Calculations on H<sub>2</sub>O<sub>2</sub>(ads) on bare monoclinic-phase HfO<sub>2</sub>(-111) (coverage 0.76 per nm², reacted: split into O2H (on Hf) and H (on O), 1 O-H bond opened) with HSE06-D3//r2SCAN+rVV10 (remark: other products may be lower) yield a reactive chemisorption energy, gas-phase reference (negative = exothermic) of -2.05 eV.

Calculations on SiH<sub>2</sub>I<sub>2</sub> on bare alpha-Al<sub>2</sub>O<sub>3</sub>(0001) (coverage 0.73 per nm², reacted: split into SiH (on O), H (on Al) and 2 × I (on Al), 1 Si-H and 2 I-Si bonds opened) with RPBE-D3//r2SCAN+rVV10 (remark: not checked against measurements; other products may be lower) yield a reactive chemisorption energy, gas-phase reference (negative = exothermic) of -5.10 eV.

Calculations on atomic H adsorbed on TiN(111), with a full layer of O in the places of the next N, and H on one O in three (coverage 1.08 per nm², reacted: H2 (with H from the surface, unbound)) with rev-vdW-DF2 (remark: not checked against measurements; an idealized termination; other products may be lower) yield a reactive chemisorption energy, gas-phase reference (negative = exothermic) of -2.66 eV.

Calculations on SiMe2Cl2 adsorbed on Ru(0001), with a quarter layer of O in hcp hollows (2×2) (coverage 0.99 per nm², reacted: split into SiC2H6Cl (on O and Ru) and Cl (on Ru), 1 Si-Cl bond opened) with rev-vdW-DF2 (remark: not checked against measurements; other products may be lower) yield a reactive chemisorption energy, gas-phase reference (negative = exothermic) of -1.96 eV.

Calculations on CF<sub>3</sub>COOH on Si(100)-(2×1) with each dimer atom capped by a single Cl (coverage 0.85 per nm², reacted: 1 of its O on 1 Si, 1 of its C on 1 Si, inserted into a surface bond, and in the surface 1 Si-Si bond opened) with RPBE-D3//r2SCAN+rVV10 (remark: not checked against measurements; other products may be lower) yield a reactive chemisorption energy, gas-phase reference (negative = exothermic) of 0.47 eV.

Calculations on hexafluorobutadiene adsorbed on α-cristobalite SiO2(101) with 4.9 Si-CH3 per nm² (coverage 0.61 per nm², reacted: C5H3F6 (with CH3 from the surface, on Si)) with RPBE-D3//r2SCAN+rVV10 (remark: not checked against measurements; other products may be lower) yield a reactive chemisorption energy, gas-phase reference (negative = exothermic) of -0.42 eV.

Calculations on SiMe3Cl adsorbed on Ge(100)-(2×1), with one OH and one H on each dimer, and every OH on the same side of the row (coverage 0.78 per nm², reacted: split into SiC3H9 (on O) and Cl (unbound), 1 Si-Cl bond opened) with ωB97M-V//r2SCAN+rVV10 (remark: not checked against measurements; other products may be lower) yield a reactive chemisorption energy, gas-phase reference (negative = exothermic) of -0.98 eV.

Calculations on adsorbed SF<sub>4</sub> on hydroxylated anatase-TiO<sub>2</sub>(001), 4.7 terminal OH/nm² (coverage 0.78 per nm², reacted: split into SF2 (on O) and 2 × F (on Ti), 2 S-F bonds opened) with HSE06-D3//r2SCAN+rVV10 (remark: not checked against measurements; the real surface's reconstruction is left out; other products may be lower) yield a reactive chemisorption energy, gas-phase reference (negative = exothermic) of -2.34 eV.

With r2SCAN+rVV10, we obtain for NF<sub>3</sub> on clean RuAl(110) (coverage 1.00 per nm², reacted: split into N (on Al and Ru) and 3 × F (on Al and Ru), 3 F-N bonds opened) (remark: this method missed its lab check; other products may be lower) a reactive chemisorption energy, gas-phase reference (negative = exothermic) of -10.45 eV.

With ωB97M-V//r2SCAN+rVV10, we obtain for 2,2,6,6-tetramethyl-3,5-heptanedione (enol) adsorbed on amorphous Si3N4 with 4.3 NH2 and 4.3 NH per nm² (coverage 0.43 per nm², reacted: 1 of its O on 1 Si, 1 of its C on 1 N, inserted into a surface bond, and in the surface 1 Si-N bond opened) (remark: not checked against measurements; one small patch, and a learned potential made the glass; the surface is metastable, as it has a lower form; other products may be lower) a reactive chemisorption energy, gas-phase reference (negative = exothermic) of -1.17 eV.

Calculations on HCOOH adsorbed on bare θ-TaN(0001), ending in Ta (coverage 1.12 per nm², reacted: split into CH2O (on Ta) and O (on Ta), 1 C-O bond opened) with vdW-DF2 (remark: the same calculation in r2SCAN+rVV10 missed its lab check; the surface is metastable, as it has a lower form; other products may be lower) yield a reactive chemisorption energy, gas-phase reference (negative = exothermic) of -4.29 eV.

With rev-vdW-DF2, we obtain for EtCOOH adsorbed on Ir(111), with a quarter layer of O in fcc hollows (2×2) (coverage 0.98 per nm², reacted: split into C3H5O (on Ir and O) and OH (on Ir), 1 C-O bond opened) (remark: not checked against measurements; other products may be lower) a reactive chemisorption energy, gas-phase reference (negative = exothermic) of -1.26 eV.